Within r2SCAN+rVV10, W3MoSe4S4 [P3m1] is found to have a per-atom electron population of the occupied S(3p) states of 4.3 and an occupied S 3p band center relative to the valence band maximum of -4.24 eV.
SrCu2Se2 (strontium copper selenide) [Pnma] was studied in DFT-r2SCAN, where its r²SCAN energy gap without spin-orbit interaction equals 0.84 eV.
Within DFT-r2SCAN, YTa6C3S6 [C2/m] is found to have a g(E_F) of 0.23 per eV per atom.
ordered Ba0.2Ca0.8Te [C2/m] was studied in r2SCAN+rVV10, where its electron effective mass m* equals 0.38 mₑ.
Within DFT-r2SCAN, RaHfTeO6 [P-31c] is found to have an effective mass of holes in the a–b plane of 2.4 mₑ and a m_h* (∥ c) of 1.9 mₑ.
Within DFT-r2SCAN, Hf6O (hafnium oxide) [P-31m] (remark: metallic, and in good metals electrons carry most of the heat) is found to have a K/μ of 1.72, a speed of sound (longitudinal) of 4.26 km s⁻¹, a shear-wave speed c_s of 2.44 km s⁻¹, an average sound speed v_avg of 2.71 km s⁻¹, a T_D of 300 K and a minimum phonon thermal conductivity of 0.70 W/(m K).
Within r2SCAN+rVV10, La6ZnBi2 [P-62m] is found to have a g(E_F) of 0.57 per eV per atom.
Within DFT-r2SCAN, Ta2WRh9 intermetallic [P4/mmm] (remark: metallic, and in good metals electrons carry most of the heat) is found to have a K/μ of 1.73, a speed of sound (longitudinal) of 6.05 km s⁻¹, a shear-wave speed c_s of 3.45 km s⁻¹, an average sound speed v_avg of 3.84 km s⁻¹, a T_D of 471 K and a minimum phonon thermal conductivity of 1.2 W/(m K).
Sr2ScAlO5 [Ima2] was studied in DFT-r2SCAN, where its K/μ equals 1.74, its speed of sound (longitudinal) equals 6.98 km s⁻¹, its shear-wave speed c_s equals 3.98 km s⁻¹, its average sound speed v_avg equals 4.43 km s⁻¹, its T_D equals 550 K and its minimum phonon thermal conductivity equals 1.5 W/(m K).
KMg3AlSi3O10(OH)2 [P1] was studied in DFT-HSE06, where its theoretical minimum direct energy gap equals 6.13 eV and its theoretical SOC-corrected band gap equals 6.12 eV.
Ta2Fe3Pt4 [C2/m] was studied in DFT-r2SCAN, where its theoretical bandgap energy equals 0.00 eV.
Within DFT-r2SCAN, SrAg4P2 (strontium silver phosphide) [R-3m] is found to have a 11 component of the elastic stiffness tensor in Voigt notation of 131 GPa, a 12 component of the elastic stiffness tensor in Voigt notation of 66.3 GPa, a 13 component of the elastic stiffness tensor in Voigt notation of 41.9 GPa, a 33 component of the elastic stiffness tensor in Voigt notation of 102 GPa, a 44 component of the elastic stiffness tensor in Voigt notation of 22.0 GPa and a 14 component of the elastic stiffness tensor in Voigt notation of 16.6 GPa.